Simulation summary

Crystal  Symmetry  Case  Theory  Result
He  P6_3/mmc, hexagonal  under an applied pressure of 1.5 GPa  PET-OMat-S+D3(BJ) (machine-learned potential)  volume per atom 9 Å^3/atom
In1 Nb2 O6  C2/m, monoclinic  -  SevenNet-0 (machine-learned potential)  G_VRH 29.59 GPa; isotropic Young's modulus in the Voigt–Reuss–Hill (VRH) scheme 74.82 GPa; Voigt-Reuss-Hill Poisson ratio ν_VRH 0.264; aggregate compressional wave velocity V_P 4.266 km s⁻¹; transverse wave speed c_T in a polycrystalline solid 2.415 km s⁻¹; Debye temperature from elastic wave velocities 328.5 K
La2 Ni1 S4  Fmmm, orthorhombic  -  hybrid DFT (HSE06)  volume per atom 22 Å^3/atom
montroydite (HgO)  Pnma  -1.6% biaxial strain in the (010) plane  r²SCAN+D3(BJ)  average electron effective mass 0.92 mₑ